{"formula": "gold (Au)", "sg": "Fm-3m, no. 225", "case": "fully relaxed (110)[001] shear deformation", "xc": "r2SCAN", "remark": "past the first instability in r2SCAN", "strain energy (at 10.5% shear strain) [meV/atom]": 12.7, "strain energy (at 12.2% shear strain) [meV/atom]": 16.5, "strain energy (at 14% shear strain) [meV/atom]": 20.3, "strain energy (at 15.8% shear strain) [meV/atom]": 24.1, "strain energy (at 17.5% shear strain) [meV/atom]": 27.7}
{"formula": "amorphous HfO₂ surface with an F coverage of 6.7 nm⁻²", "case": "etch step *HfF4 + *O + HF(g) + HF(g) → *HfF4-F + *O-H + HF(g) (HF splitting its H-F bond over HfF4 and O, with a second HF as the proton's relay), site with one Hf atom initially bonded to three O (1.96, 2.03, 2.03 Å) and four F (2.16, 2.18, 2.25, 2.43 Å), 1.19 nm² surface cell", "xc": "ωB97M-V//r2SCAN+rVV10", "remark": "not checked against measurements; a barrierless path may exist; a higher saddle may lie on the way; one patch of a glass that a learned potential made; one site of one small amorphous model; other bonds change too; the product isn't quite the equation's; the saddle covers only a later part of the step; the saddle covers only part of the step; the saddle may be that of another motion; the surface is metastable, as it has a lower form", "reverse barrier (from the adsorbed products) [eV]": 0.01}
{"formula": "β-silicon nitride", "case": "Mn(Si) center, charge -2, spin 5/2, about Cs symmetry, nucleus: N with 2 Si at 1.65 Å and 1 Mn at 1.98 Å, 1.98 Å from the atom with the most spin", "xc": "DD-PBE0 on HSE06 geometries", "isotropic ¹⁴N hyperfine coupling a [MHz]": 0.96, "axial ¹⁴N hyperfine coupling b (A∥ = a + 2b) [MHz]": 0.35, "quadrupole coupling eQVzz/h of ¹⁴N [MHz]": 1.47, "net spin on the atom (in its Voronoi cell) [electrons]": 0.080}
{"formula": "α-Ti₂Be₁₇", "case": "structure optimized with r2SCAN", "xc": "LAK", "product ρλ of resistivity and mean free path (constant mean free path, along a) [×10⁻¹⁶ Ω m²]": 17.3, "product ρλ of resistivity and mean free path (constant mean free path, along c) [×10⁻¹⁶ Ω m²]": 18.1, "product ρλ of resistivity and mean free path (constant mean free path, from the conductivity's mean over directions) [×10⁻¹⁶ Ω m²]": 17.6}
{"formula": "amorphous Al2O3 with 7.2 OH per nm²", "case": "reaction O-H* + Ru(tmm)(CO)3 → O-Ru(CO)3(tmm·H)* (Ru(tmm)(CO)3 = tricarbonyl(trimethylenemethane)ruthenium) at a full inhibitor layer of bis(dimethylamino)dimethylsilane (bound by SiMe2(NMe2)2 + H* → SiC4H12N* + C2H7N; 1.8 per nm²), less one molecule per cell,, 1.11 nm² cell, gas at 10 Pa", "xc": "transition-state theory on r2SCAN+rVV10", "remark": "not checked against measurements; no saddle was found; one patch of a glass that a learned potential made; the product can fall back, so it assumes a further step that takes 1 s; the products lie above the transition state; the slab has a lower form; with estimated vibrations", "log10 of the net rate per site in s⁻¹, ignoring competing reactions (150 °C)": -14.3, "log10 of the net rate per site in s⁻¹, ignoring competing reactions (250 °C)": -14.2, "log10 of the net rate per site in s⁻¹, ignoring competing reactions (350 °C)": -14.2}
{"formula": "amorphous MoO₃ with 4.1 OH/nm² (model of the native oxide on Mo)", "case": "reaction MoCl5 → MoCl4* + Cl* at a full inhibitor layer of 3-hexyne (bound by hexyne + H* → C6H11*; 2.7 per nm²), cell footprint 1.46 nm², gas pressure set to 10 Pa", "xc": "transition-state theory on rev-vdW-DF2//r2SCAN+rVV10", "remark": "not checked against measurements; a product has no bond to the surface, and might desorb; a surface atom is drawn up, over an unknown barrier; an unconfirmed saddle; may be too low, as electrons probably enter the slab's coarsely sampled conduction band; one patch of a glass that a learned potential made; with estimated vibrations", "log10 of the reverse rate constant in s⁻¹ (400 °C)": 6.2}
{"formula": "bare W(110)", "case": "reaction MoCl5 → MoCl4* + Cl* at a full inhibitor layer of methanesulfonic acid (bound by MeSO3H → CH3SO3* + ½ H2; 6.1 per nm²), less one molecule per cell,, 1.48 nm² cell, gas at 10 Pa", "xc": "transition-state theory on optB88-vdW//r2SCAN+rVV10", "remark": "not checked against measurements; from a constrained structure, not a true saddle; the inhibitors move aside, over an unknown barrier; the product can fall back, so it assumes a further step that takes 1 s; with estimated vibrations", "log10 of the net rate per site in s⁻¹, ignoring competing reactions (250 °C)": -10.7, "log10 of the net rate per site in s⁻¹, ignoring competing reactions (400 °C)": -5.4, "log10 of the net rate per site in s⁻¹, ignoring competing reactions (550 °C)": -4.2}
{"formula": "(0001) LaF₃", "case": "ligand transfer F* + Hacac → acac* + HF, which hands acac to a top La atom (originally bonded to 9 F), in-plane supercell area: 1.33 nm2", "xc": "RPBE//r2SCAN+rVV10", "remark": "r2SCAN+rVV10 missed its lab check on barriers; a higher saddle may lie on the way; a lower path may exist; other bonds change too", "activation barrier (from the adsorbed state) [eV]": 0.74, "transition-state energy (relative to the separated reactants) [eV]": 0.78, "reverse barrier (from the adsorbed products) [eV]": 0.24}
{"formula": "pristine Mo(110) compared with an amorphous Si₃N₄ surface carrying 4.3 NH₂ and 4.3 NH groups per nm²", "case": "initial uptake of tricarbonyl(cycloheptatriene)molybdenum after the inhibitor bis(dimethylamino)dimethylsilane (100 Pa; a full layer wherever it stays), precursor supplied at 10 Pa", "xc": "transition-state theory on r2SCAN+rVV10 (no better than guessing on published processes)", "remark": "this method missed its lab check on sticking probabilities; first steps on ideal surfaces, not a film's selectivity; one patch of a glass that a learned potential made; the slab has a lower form; this approach missed its lab check on selectivity; uptake on Mo(110) is rough", "log10 of the uptake rate on Mo(110) over that on Si3N4 (150 °C)": 2.5, "log10 of the uptake rate on Mo(110) over that on Si3N4 (250 °C)": 1.7, "log10 of the uptake rate on Mo(110) over that on Si3N4 (350 °C)": 1.1}
{"formula": "gas-phase reaction AlCl3(AsH3) → AlCl3 + AsH3", "xc": "PBE0-D3(BJ)", "Al-As distance to the leaving ligand in the reactant [Å]": 2.577, "total Wiberg-Mayer bond order to the leaving ligand": 0.50, "relaxed force constant of the bond that breaks [N/m]": 64, "Bader charge on the leaving ligand in the reactant [e]": 0.06, "electronic dissociation energy to unrelaxed fragments [kJ/mol]": 106}
{"formula": "Ga-Zn-O in the amorphous phase (Ga:Zn at. ratio 5:1)", "case": "O atom (bonded to 3 Ga at 1.79 to 1.91 Å), quenched structure 2, no defects", "xc": "r2SCAN with semicore states", "remark": "such values missed their lab check; a learned potential made the glass", "quadrupole coupling C_Q of ¹⁷O [MHz]": 5.17}
{"formula": "O vacancy with two H inside, in amorphous InGaZnO (cation ratio In:Ga:Zn = 5:1:3)", "case": "average over sites", "xc": "DD-PBE0 + transition-state theory with r2SCAN prefactors", "remark": "a learned potential made the glass; not checked against measurements; a larger cell would probably lower r2SCAN's barrier at most sites", "log10 of the lowest-barrier hop's rate per second (charge 0, from two H on metals to H2, at 100 °C)": -2.0, "log10 of the lowest-barrier hop's rate per second (charge 0, from two H on metals to H2, at 250 °C)": 2.4, "log10 of the lowest-barrier hop's rate per second (charge 0, from two H on metals to H2, at 400 °C)": 4.8}